When N$_{2}$H$_{4}$* → 2 NH$_{2}$* on Cl-precovered Ir(111) (7.8 Cl/nm²) (in-plane cell area 1.03 nm²) is calculated with harmonic transition-state theory on rev-vdW-DF2 (remark: this method missed its lab check on clean surfaces' barriers; the layer rearranges into a higher form than its reference, and a lower one may exist; the search may have missed a lower arrangement of the layer; the saddle is mainly another motion than the bond's breaking), the log10 of the rate constant of the forward reaction in s⁻¹ at 200 °C is 4.1, the log10 of the rate constant of the forward reaction in s⁻¹ at 300 °C is 6.0, the log10 of the rate constant of the forward reaction in s⁻¹ at 400 °C is 7.3 and the 300 °C reverse rate constant per site at unit coverages, log10(k/s⁻¹) is 8.8.
When Si$_{3}$H$_{8}$* → SiH$_{3}$SiHSiH$_{3}$* + H* on Mo$_{3}$Si(110), Si-terminated, 3.0 CO nm⁻² precoverage (in-plane cell area 1.35 nm²) is calculated with harmonic transition-state theory on optB88-vdW//rev-vdW-DF2 (remark: the same calculation in rev-vdW-DF2 missed its lab check on clean surfaces' barriers; it may split as it lands), the log10 of the rate constant of the forward reaction in s⁻¹ at 200 °C is 7.8, the log10 of the rate constant of the forward reaction in s⁻¹ at 300 °C is 8.7 and the log10 of the rate constant of the forward reaction in s⁻¹ at 400 °C is 9.4.
When the reaction NiCp2* → Ni(cyclo[CCHCHCHCH])(Cp)* + H* on Al-terminated Ni2Al3(10-11) is calculated with harmonic transition-state theory on rev-vdW-DF2 (remark: this method missed its lab check on barriers), the log10 of the rate constant of the forward reaction in s⁻¹ at 200 °C is 0.3, the log10 of the rate constant of the forward reaction in s⁻¹ at 300 °C is 2.6, the log10 of the rate constant of the forward reaction in s⁻¹ at 400 °C is 4.2, the 300 °C reverse rate constant per site at unit coverages, log10(k/s⁻¹) is -19.6 and the log10 of the reactive sticking coefficient at 300 °C is -0.1.
We ran harmonic transition-state theory on rev-vdW-DF2 on Si$_{3}$H$_{8}$* → SiH$_{3}$SiH$_{2}$* + SiH$_{3}$* on C54-TiSi$_{2}$(111) (Si-terminated) with 3.7 N(CH$_{3}$)$_{2}$/nm² preadsorbed (in-plane cell area 1.36 nm²) (remark: this method missed its lab check on clean surfaces' barriers; an adsorbed state may be short-lived; it may split as it lands; the layer rearranges into a higher form than its reference, and a lower one may exist; a lower path, on which other bonds change too, may exist) and found that its log10 of the rate constant of the forward reaction in s⁻¹ at 200 °C is -3.8, its log10 of the rate constant of the forward reaction in s⁻¹ at 300 °C is -1.5 and its log10 of the rate constant of the forward reaction in s⁻¹ at 400 °C is 0.2.
We ran harmonic transition-state theory on RPBE//rev-vdW-DF2 on dissociation of adsorbed RuCl2(CO)3 into RuCl(CO)3* and Cl* on the Ru/Si-terminated (110) surface of CsCl-type RuSi at a H precoverage of 10.3 nm⁻² (slab area 0.97 × 10⁻¹⁴ cm² per cell) (remark: may be too fast, as any rise to the separated fragments isn't counted) and found that its log10 of the rate constant of the forward reaction in s⁻¹ at 200 °C is 11.2, its log10 of the rate constant of the forward reaction in s⁻¹ at 300 °C is 11.5, its log10 of the rate constant of the forward reaction in s⁻¹ at 400 °C is 11.8 and its log10 of the unblocked reaction probability per gas-surface encounter at 300 °C (no blocking by the layer) is -6.9.
When the reaction HF* + O* → OH* + F* on Al/Cu-terminated η2-CuAl(001) (axes b < c < a) is calculated with harmonic transition-state theory on rev-vdW-DF2 (remark: this method missed its lab check on barriers), the log10 of the forward rate constant in s⁻¹ at 200 °C, per site at unit coverages is 11.8, the log10 of the forward rate constant in s⁻¹ at 300 °C, per site at unit coverages is 12.0, the log10 of the forward rate constant in s⁻¹ at 400 °C, per site at unit coverages is 12.2 and the 300 °C reverse rate constant per site at unit coverages, log10(k/s⁻¹) is -2.0.
When N$_{2}$H$_{4}$* → 2 NH$_{2}$* on Pt(111) is calculated with harmonic transition-state theory on rev-vdW-DF2 (remark: this method missed its lab check on barriers; only an estimate, as no saddle converged), the log10 of the rate constant of the forward reaction in s⁻¹ at 200 °C is 7.0, the log10 of the rate constant of the forward reaction in s⁻¹ at 300 °C is 7.9, the log10 of the rate constant of the forward reaction in s⁻¹ at 400 °C is 8.5, the 300 °C reverse rate constant per site at unit coverages, log10(k/s⁻¹) is 2.6 and the log10 of the reactive sticking coefficient at 300 °C is 0.0.
We ran harmonic transition-state theory on RPBE//rev-vdW-DF2 on the reaction Ti(CH2)* → Ti* + CH2* on Si/Ti-terminated Ti5Si3(0001) (remark: the program warned about an electronic state; the saddle has no imaginary mode on a rigid slab) and found that its log10 of the rate constant of the forward reaction in s⁻¹ at 200 °C is 12.2, its log10 of the rate constant of the forward reaction in s⁻¹ at 300 °C is 12.3, its log10 of the rate constant of the forward reaction in s⁻¹ at 400 °C is 12.3 and its 300 °C reverse rate constant per site at unit coverages, log10(k/s⁻¹) is 10.2.